compound; system; functional; length of the Ge–Si bond to the leaving group [Å]
first intermediate in the aqueous oxidation of the Ge-Si bond of Ge(SiH3)(OH)2-SiH3 (a cluster model of SiGe) by HO2⁻; "1 further explicit water, etchant at 1 mol/L, multistep oxidation; at this point: with the bond whole"; B3LYP-D4/C-PCM; 2.719